- short-circuited TiC(111)/Zn0.67Mg0.33O(0001)/TiC(111) capacitor with a wurtzite film and Ti-terminated electrodes, 8 cation monolayers, zigzag-chain minority-cation order, rs-TiC epitaxially strained to the film, single-domain state: PBEsol with a finer k-mesh on r²SCAN+rVV10 geometries (remark: the same calculation in r2SCAN+rVV10 missed its lab check; the electrode is strained by up to 6.1%; an interface reacted; carriers spilled into the film in r2SCAN+rVV10, so barriers and fields reflect a pinned band edge, not the interface; includes any change in the interface's bonding) ΔφBn on switching P from pointing toward the electrode to pointing away from it -0.94 eV
- polar Pca2_1 HfO2(111) slab between the (0001) faces of two ruthenium electrodes shorted together, 6 cation planes thick, hcp Ru strained to fit the film, abrupt single-domain model, polarization counted from cubic fluorite, with 1/2 H added for each outermost cation at its top interface, at the top electrode: PBEsol on r²SCAN+rVV10 geometries (remark: the same calculation in r2SCAN+rVV10 missed its lab check; includes any change in the interface's bonding) ΔφBn on switching P from pointing toward the electrode to pointing away from it 0.01 eV
- short-circuited VN(111)/ZrO2(001)/VN(111) capacitor with a polar Pca2_1 film and V-terminated electrodes, 8 cation layers, rock-salt VN strained to match the film, abrupt interfaces, single domain, polarization referenced to cubic fluorite: PBEsol on r²SCAN+rVV10 geometries (remark: the same calculation in r2SCAN+rVV10 missed its lab check; the electrode is strained by up to 5.0%; includes any change in the interface's bonding) ΔφBn on switching P from pointing toward the electrode to pointing away from it -0.37 eV
- a shorted capacitor of polar (Pca21) Hf0.5Zr0.5O2 (001) between Mo(110) electrodes, 8 cation planes thick, ordered alloy, bcc Mo strained to fit the film, abrupt single-domain model, polarization counted from cubic fluorite, with 1/2 H added for each outermost cation at its top interface, at the bottom electrode: r²SCAN+rVV10 (remark: this method missed its lab check; includes any change in the interface's bonding) ΔφBn on switching P from pointing toward the electrode to pointing away from it 0.13 eV, effective screening length λ_eff 0.011 Å
- a shorted capacitor of polar (Pca21) Hf0.5Zr0.5O2 (001) on Ti-ended TiN(111) and under RuAl(110), 8 cation planes thick, ordered alloy, rock-salt TiN and CsCl-type RuAl strained to fit the film, abrupt single-domain model, polarization counted from cubic fluorite, at the top electrode: r²SCAN+rVV10 (remark: this method missed its lab check; includes any change in the interface's bonding) ΔφBn on switching P from pointing toward the electrode to pointing away from it -0.33 eV, effective screening length λ_eff -0.028 Å
- a shorted capacitor of polar (Pca21) Hf0.5Zr0.5O2 (111) between Pt(111) electrodes, 6 cation planes thick, ordered alloy, fcc Pt strained to fit the film, abrupt single-domain model, polarization counted from cubic fluorite, with 1/2 H added for each outermost cation at its top interface, at the bottom electrode: TASK on r²SCAN+rVV10 geometries (remark: the same calculation in r2SCAN+rVV10 missed its lab check; an electrode reconstructed; includes any change in the interface's bonding) ΔφBn on switching P from pointing toward the electrode to pointing away from it 0.09 eV
- a shorted capacitor of tetragonal (P4mm) PbZr0.5Ti0.5O3 (001) between TiN(001) electrodes, 17 cation planes thick, ending in (Zr,Ti)O2, ordered alloy, rock-salt TiN strained to fit the film, abrupt single-domain model: spin-polarized r²SCAN+rVV10 on geometries relaxed without spin (remark: the same calculation in r2SCAN+rVV10 missed its lab check; the electrode is strained by up to 5.5%; carriers spilled into the film in r2SCAN+rVV10, so barriers and fields reflect a pinned band edge, not the interface; includes any change in the interface's bonding) ΔφBn on switching P from pointing toward the electrode to pointing away from it 0.50 eV
- short-circuited TiN(111)/Hf0.5Zr0.5O2(001)/TiN(111) capacitor with a polar Pca2_1 film and Ti-terminated electrodes, 8 cation planes thick, ordered alloy, rock-salt TiN strained to fit the film, abrupt single-domain model, polarization counted from cubic fluorite, with 1/2 O added for each outermost cation at its top interface, at the top electrode: r²SCAN+rVV10 (remark: this method missed its lab check; electrons in the film probably pin an interface's barrier; includes any change in the interface's bonding) ΔφBn on switching P from pointing toward the electrode to pointing away from it 0.28 eV
- short-circuited NbN(111)/Al0.86Sc0.14N(0001)/NbN(111) capacitor with a wurtzite film and Nb-terminated electrodes, 8 cation planes in the film, cation-ordered with zigzag chains of the minority species, lattice mismatch taken up by straining the rock-salt NbN, sharp-interface monodomain model: PBEsol on r²SCAN+rVV10 geometries (remark: the same calculation in r2SCAN+rVV10 missed its lab check; includes any change in the interface's bonding) ΔφBn on switching P from pointing toward the electrode to pointing away from it -0.90 eV
- a shorted capacitor of wurtzite AlN (0001) between Ru(0001) electrodes, 16 cation planes thick, hcp Ru strained to fit the film, abrupt single-domain model: r²SCAN+rVV10 (remark: this method missed its lab check; sensitive to the k-mesh; includes any change in the interface's bonding) ΔφBn on switching P from pointing toward the electrode to pointing away from it -0.12 eV, effective screening length λ_eff -0.004 Å
- polar Pca2_1 ZrO2(111) slab between the (0001) faces of two ruthenium electrodes shorted together, 6 cation planes thick, hcp Ru strained to fit the film, abrupt single-domain model, polarization counted from cubic fluorite, with 1 O removed for each outermost cation at its top interface, at the bottom electrode: LDA on r²SCAN+rVV10 geometries (remark: the same calculation in r2SCAN+rVV10 missed its lab check; includes any change in the interface's bonding) ΔφBn on switching P from pointing toward the electrode to pointing away from it -0.25 eV
- a shorted capacitor of polar (Pca21) Hf0.5Zr0.5O2 (001) between W(110) electrodes, 8 cation planes thick, ordered alloy, bcc W strained to fit the film, abrupt single-domain model, polarization counted from cubic fluorite, with 1/2 F added for each outermost cation at its top interface, at the bottom electrode: RPBE on r²SCAN+rVV10 geometries (remark: the same calculation in r2SCAN+rVV10 missed its lab check; includes any change in the interface's bonding) ΔφBn on switching P from pointing toward the electrode to pointing away from it -0.41 eV
- polar Pca2_1 Hf0.5Zr0.5O2(001) slab between the (111) faces of two iridium electrodes shorted together, 8 cation layers thick, ordered alloy, fcc Ir strained to match the film, abrupt interfaces, single domain, polarization relative to cubic fluorite: r²SCAN+rVV10 (remark: this method missed its lab check; the electrode is strained by up to 6.7%; includes any change in the interface's bonding) ΔφBn on switching P from pointing toward the electrode to pointing away from it -0.45 eV, effective screening length λ_eff -0.034 Å
- a shorted capacitor of wurtzite Al0.67Sc0.33N (0001) on Pt(111) and under Au(111), 8 cation planes thick, ordered alloy with zigzag chains of the rarer cation, fcc Pt and fcc Au strained to fit the film, abrupt single-domain model, at the top electrode: PBEsol on r²SCAN+rVV10 geometries (remark: the same calculation in r2SCAN+rVV10 missed its lab check; includes any change in the interface's bonding) ΔφBn on switching P from pointing toward the electrode to pointing away from it 0.75 eV
- a shorted capacitor of polar (Pca21) Hf0.5Zr0.5O2 (001) between TaN(001) electrodes, 8 cation planes thick, ordered alloy, rock-salt TaN strained to fit the film, abrupt single-domain model, polarization counted from cubic fluorite: RPBE on r²SCAN+rVV10 geometries (remark: the same calculation in r2SCAN+rVV10 missed its lab check; the electrode is strained by up to 6.9%; includes any change in the interface's bonding) ΔφBn on switching P from pointing toward the electrode to pointing away from it 0.44 eV
- short-circuited Ir/PbZr0.5Ti0.5O3/Ir heterostructure (tetragonal P4mm film, all layers (001)-oriented), 16 cation planes thick, ending in (Zr,Ti)O2 below and PbO above, ordered alloy, fcc Ir strained to fit the film, abrupt single-domain model, at the bottom electrode: PBEsol on r²SCAN+rVV10 geometries (remark: the same calculation in r2SCAN+rVV10 missed its lab check; a band edge is near the Fermi level in r2SCAN+rVV10, so carriers may spill into the film; includes any change in the interface's bonding) ΔφBn on switching P from pointing toward the electrode to pointing away from it 0.88 eV
- short-circuited TiN(111)/HfO2(001)/TiN(111) capacitor with a polar Pca2_1 film and Ti-terminated electrodes, 10 cation layers, rock-salt TiN strained to match the film, abrupt interfaces, single domain, polarization referenced to cubic fluorite: LDA on r²SCAN+rVV10 geometries (remark: the same calculation in r2SCAN+rVV10 missed its lab check; includes any change in the interface's bonding) ΔφBn on switching P from pointing toward the electrode to pointing away from it -0.09 eV
- shorted capacitor of tetragonal (P4mm) PbZr0.5Ti0.5O3 (001) between Ru(0001) electrodes, 11 cation planes thick, ending in PbO, ordered alloy, hcp Ru strained to fit the film, single domain: PBEsol with a finer k-mesh on r²SCAN+rVV10 geometries (remark: the same calculation in r2SCAN+rVV10 missed its lab check; an interface reacted; includes any change in the interface's bonding) ΔφBn on switching P from pointing toward the electrode to pointing away from it -0.58 eV
- polar Pca2_1 HfO2(001) slab between the (110) faces of two molybdenum electrodes shorted together, 8 cation planes thick, bcc Mo strained to fit the film, abrupt single-domain model, polarization counted from cubic fluorite, with 1/2 O removed and 1/2 N added for each outermost cation at its top interface, at the bottom electrode: TASK on r²SCAN+rVV10 geometries (remark: the same calculation in r2SCAN+rVV10 missed its lab check; includes any change in the interface's bonding) ΔφBn on switching P from pointing toward the electrode to pointing away from it -0.59 eV
- short-circuited TiN(111)/Al0.67Sc0.33N(0001)/TiN(111) capacitor with a wurtzite film and Ti-terminated electrodes, 8 cation planes thick, ordered alloy with zigzag chains of the rarer cation, rock-salt TiN strained to fit the film, single domain, with Al in place of the metal of the electrode's first plane at its top interface, at the top electrode: TASK on r²SCAN+rVV10 geometries (remark: the same calculation in r2SCAN+rVV10 missed its lab check; the electrode is strained by up to 5.6%; an interface reacted; includes any change in the interface's bonding) ΔφBn on switching P from pointing toward the electrode to pointing away from it -1.18 eV
- shorted MFM stack of NiAl(110)/o-ZrO2(001) (Pca21)/NiAl(110), single-domain film of 8 cation layers, sharp interfaces, NiAl (CsCl structure) strained to the film lattice, P relative to cubic fluorite: PBEsol with a finer k-mesh on r²SCAN+rVV10 geometries (remark: the same calculation in r2SCAN+rVV10 missed its lab check; the electrode is strained by up to 7.8%; an electrode reconstructed; includes any change in the interface's bonding) ΔφBn on switching P from pointing toward the electrode to pointing away from it 0.21 eV
- polar Pca2_1 Hf0.5Zr0.5O2(111) slab between the (0001) faces of two ruthenium electrodes shorted together, 6 cation planes thick, ordered alloy, hcp Ru strained to fit the film, abrupt single-domain model, polarization counted from cubic fluorite, with Mo in place of the metal of the electrode's first plane at its top interface, at the bottom electrode: PBEsol on r²SCAN+rVV10 geometries (remark: the same calculation in r2SCAN+rVV10 missed its lab check; includes any change in the interface's bonding) ΔφBn on switching P from pointing toward the electrode to pointing away from it -0.26 eV
- short-circuited Mo(110)/wurtzite Al0.67Sc0.33N(0001)/Mo(110) capacitor, 8 cation planes thick, ordered alloy with zigzag chains of the rarer cation, bcc Mo strained to fit the film, single domain, with In in place of all the outermost cations at its top interface, at the top electrode: PBEsol with a finer k-mesh on r²SCAN+rVV10 geometries (remark: the same calculation in r2SCAN+rVV10 missed its lab check; an interface reacted; includes any change in the interface's bonding) ΔφBn on switching P from pointing toward the electrode to pointing away from it 0.33 eV
- short-circuited Rh/PbTiO3/Rh heterostructure (tetragonal P4mm film, all layers (001)-oriented), 16 cation planes thick, ending in TiO2 below and PbO above, fcc Rh strained to fit the film, abrupt single-domain model, at the bottom electrode: r²SCAN+rVV10 (remark: this method missed its lab check; carriers spilled into the film in r2SCAN+rVV10, so barriers and fields reflect a pinned band edge, not the interface; includes any change in the interface's bonding) ΔφBn on switching P from pointing toward the electrode to pointing away from it 1.31 eV, effective screening length λ_eff 0.075 Å
- polar Pca2_1 ZrO2(001) slab between the (110) faces of two molybdenum electrodes shorted together, 8 cation planes thick, bcc Mo strained to fit the film, abrupt single-domain model, polarization counted from cubic fluorite, with 1/2 O added and 1/2 H added for each outermost cation at its top interface, at the top electrode: PBEsol with a finer k-mesh on r²SCAN+rVV10 geometries (remark: the same calculation in r2SCAN+rVV10 missed its lab check; includes any change in the interface's bonding) ΔφBn on switching P from pointing toward the electrode to pointing away from it -0.09 eV
- a shorted capacitor of polar (Pca21) ZrO2 (111) between Re(0001) electrodes, 6 cation planes thick, hcp Re strained to fit the film, abrupt single-domain model, polarization counted from cubic fluorite: PBEsol with a finer k-mesh on r²SCAN+rVV10 geometries (remark: the same calculation in r2SCAN+rVV10 missed its lab check; includes any change in the interface's bonding) ΔφBn on switching P from pointing toward the electrode to pointing away from it 0.17 eV
- a shorted capacitor of polar (Pca21) Hf0.5Zr0.5O2 (001) between LaO-ended LaNiO3(001) electrodes, 8 cation planes thick, ordered alloy, cubic perovskite LaNiO3 strained to fit the film, abrupt single-domain model, polarization counted from cubic fluorite: PBEsol on r²SCAN+rVV10 geometries (remark: the same calculation in r2SCAN+rVV10 missed its lab check; the electrode is strained by up to 6.2%; an electrode reconstructed; includes any change in the interface's bonding) ΔφBn on switching P from pointing toward the electrode to pointing away from it 0.35 eV
- shorted capacitor of wurtzite Al0.67Sc0.33N (0001) on Pt(111) and under Hf-ended HfN(111), 8 cation planes thick, ordered alloy with zigzag chains of the rarer cation, fcc Pt and rock-salt HfN strained to fit the film, abrupt single-domain model, at the top electrode: TASK on r²SCAN+rVV10 geometries (remark: the same calculation in r2SCAN+rVV10 missed its lab check; includes any change in the interface's bonding) ΔφBn on switching P from pointing toward the electrode to pointing away from it 0.55 eV
- a shorted capacitor of wurtzite AlN (0001) between HfN(110) electrodes, 8 cation planes thick, rock-salt HfN strained to fit the film, abrupt single-domain model: TASK on r²SCAN+rVV10 geometries (remark: the same calculation in r2SCAN+rVV10 missed its lab check; includes any change in the interface's bonding) ΔφBn on switching P from pointing toward the electrode to pointing away from it 1.25 eV
- a shorted capacitor of tetragonal (P4mm) PbZr0.5Ti0.5O3 (001) between V(001) electrodes, 17 cation planes thick, ending in (Zr,Ti)O2, ordered alloy, bcc V strained to fit the film, abrupt single-domain model: PBEsol with a finer k-mesh on r²SCAN+rVV10 geometries (remark: the same calculation in r2SCAN+rVV10 missed its lab check; the electrode is strained by up to 5.3%; carriers spilled into the film in r2SCAN+rVV10, so barriers and fields reflect a pinned band edge, not the interface; electrons in the film probably pin an interface's barrier; includes any change in the interface's bonding) ΔφBn on switching P from pointing toward the electrode to pointing away from it 0.23 eV
- short-circuited Pt(111)/wurtzite Al0.67Sc0.33N(0001)/Pt(111) capacitor, 8 cation planes thick, ordered alloy with zigzag chains of the rarer cation, fcc Pt strained to fit the film, abrupt single-domain model, with Nb in place of the metal of the electrode's first plane at its top interface, at the top electrode: LDA on r²SCAN+rVV10 geometries (remark: the same calculation in r2SCAN+rVV10 missed its lab check; an electrode reconstructed; includes any change in the interface's bonding) ΔφBn on switching P from pointing toward the electrode to pointing away from it -0.74 eV
- short-circuited Mo(110)/wurtzite Zn0.67Mg0.33O(0001)/Mo(110) capacitor, 8 ML (cation planes), zigzag-chain ordering of the minority cation, bcc Mo coherently strained to the film, one domain: LDA on r²SCAN+rVV10 geometries (remark: the same calculation in r2SCAN+rVV10 missed its lab check; the electrode is strained by up to 5.3%; an interface reacted; carriers spilled into the film in r2SCAN+rVV10, so barriers and fields reflect a pinned band edge, not the interface; includes any change in the interface's bonding) ΔφBn on switching P from pointing toward the electrode to pointing away from it -0.51 eV